Calculated properties

* the aqueous reaction HF + Mo(O)2(OH)(NHMo(O)2(OH)) → Mo(O)2(OH)(NH2) + Mo(O)2F(OH), undissociated molecules at 1 mol/L in pure water, no explicit solvent: ωB97M-V/C-PCM//B3LYP-D4 (remark: checked against only a few measurements) Gibbs energy of reaction at 25 °C -75.8 kJ/mol
* gaseous In(iPr-fmd)2, name: bis(N,N'-diisopropylformamidinato)indium: G0W0@ωB97X-D3(BJ)//ωB97X-D3(BJ) (remark: not checked against measurements) binding energy of occupied level 1 (counted from the highest, with levels of like energy grouped) 6.5 eV, binding energy of occupied level 2 (counted from the highest, with levels of like energy grouped) 7.6 eV, binding energy of occupied level 3 (counted from the highest, with levels of like energy grouped) 9.5 eV, binding energy of occupied level 4 (counted from the highest, with levels of like energy grouped) 9.6 eV, binding energy of occupied level 5 (counted from the highest, with levels of like energy grouped) 9.8 eV, binding energy of occupied level 6 (counted from the highest, with levels of like energy grouped) 10.2 eV
* tantalum nitride [P-62m], Mo_{i}: optB86b-vdW on r2SCAN geometries (remark: not checked against measurements; may not be converged with the cell's size) solution energy (against bulk Mo) 9.19 eV
* wurtzite AlN [P63mc], Zr on Al's site next to a vacancy of Al, charge +1, spin 3/2, about Cs symmetry: DFT-HSE06 (remark: the ground state is unsure) net spin on all the Al atoms 0.03 electrons, net spin on all the N atoms 2.98 electrons, net spin on all the Zr atoms -0.01 electrons
* oxidative attack of Br2 on the Ge–Si bond of the GeH2(SiH3)–SiH3 cluster model of SiGe in water, 3 additional explicit water molecules, 1 M etchant, single-step oxidation: r2SCAN-D4/SMD//B3LYP-D4 (remark: this method missed its lab check; ωB97M-V's barriers for Ge and SiGe are far above those from measured etch rates) Gibbs energy barrier at 25 °C (largest rise from the reactants or any minimum reached first) 69.4 kJ/mol, log10 of the Eyring rate per bond in s⁻¹ (25 °C, 1 mol/L of etchant) 0.6
* W on Hf's site near the interface of monoclinic HfO2(001) on amorphous SiO2, 1.1 Å into the monoclinic HfO2 from interface 2, at a site bonded to 7 O, Fermi level at the VBM of monoclinic HfO2, against bcc W and hcp Hf: DFT-HSE06 (remark: one site in one model; a hybrid's energy for a metal is a doubtful reference; not checked against measurements) formation energy (charge +2) -0.52 eV, formation energy (charge +1) 2.58 eV, formation energy (charge 0) 6.33 eV, formation energy (charge -1) 11.46 eV
* parallel-plate capacitor of wurtzite-type Al0.67Sc0.33N(0001) with both Mo(110) plates grounded, 8 cation planes thick, ordered alloy with zigzag chains of the rarer cation, bcc Mo strained to fit the film, abrupt single-domain model, polarized from bottom to top, with one N vacancy in the outermost layer at the top interface, one per 83 Å², neutral cell, planes counted from the interface that the polarization points away from: r2SCAN+rVV10 (remark: not checked against measurements) density of states at the Fermi level in cation plane 7 0.017 per eV per cation, density of states at the Fermi level in cation plane 8 0.077 per eV per cation
* diamond cubic silicon [Fd-3m], H_{i}–S_{Si} pair, charge 0, spin 1/2, about C3v symmetry, nucleus: Si with 4 Si at 2.35 to 2.36 Å, 5.88 Å from the atom with the most spin, mean of 3 alike: DD-PBE0 on HSE06 geometries (remark: the cell is far too small for this state; the isotropic part lacks core polarization) isotropic ²⁹Si hyperfine coupling a -18.2 MHz, axial ²⁹Si hyperfine coupling b (A∥ = a + 2b) -0.34 MHz
* zirconium trialuminide [I4/mmm], free-standing 0.44 nm thick (101) film, D0₂₃ structure, symmetric Al-terminated slab of 9 layers, cut 0.49 Å above the next Al atomic plane: PBEsol + non-self-consistent spin-orbit coupling on rescaled r2SCAN geometries (remark: the relaxation wasn't fully converged; functionals differ widely on its moments) density of states at the Fermi level 1.06 states/(eV atom)
* reaction 7 Al(CH3CH(CH2)CH3)3(g) + 2 Ni(CH2CHCH2)2(g) → Ni2Al3(s) + 4 Al(CH3CH(CH2)CH3)2(CH2CHCH2)(g) + 13 CH3C(CH2)CH3(g) + 13/2 H2(g): ωB97M(2) with measured sublimation enthalpies and rev-vdW-DF2's formation energy of the solid (remark: the same calculation in ωB97M-V missed its lab check) reaction enthalpy at 298 K 6.66 eV
* aqueous conversion of [Cd(C2H7O7P2)(H2O)4]⁺ (octahedral, singlet, ligand bound by 1 alcohol OH and 1 phosphoryl O, protonated at coordinated alcohol O and phosphoryl O ×3) to [Cd(C2H7O7P2)(H2O)3]⁺ (octahedral, singlet, ligand bound by 1 alcohol OH and 2 phosphoryl O, protonated at coordinated alcohol O and phosphoryl O ×3), balanced by liquid water; ligand, in any protonation state: 1-hydroxyethane-1,1-diphosphonate: r2SCAN-D4/SMD//B3LYP-D4 with no outer waters (remark: not checked against measurements) standard Gibbs energy change at 25 °C 0.7 kJ/mol
* V_O+F near the interface of Al2O3 and As-terminated GaAs(001), a-Al2O3 region, 1.8 Å from interface 1 (top face of As-terminated GaAs(001) facing Al2O3): TASK (remark: one site in one model; includes a wider rearrangement of the stack; its depth differs with its charge; the same calculation in HSE06 missed its lab check) transition level above valence band of GaAs (+1/-1) 0.60 eV